Computed values

Li3As (0001) [P6_3/mmc] grown on ZnS (110) [F-43m]; r2SCAN+rVV10; ideal work of separation 0.60 J/m²; d_min (film–substrate) 2.24 Å; interfacial dipole energy -1.74 eV
Ia-3 Mg3P2(110) on R-3m KTbS2(10-14); r2SCAN+rVV10; ideal work of separation 0.86 J/m²; d_min (film–substrate) 2.50 Å; interfacial dipole energy 1.17 eV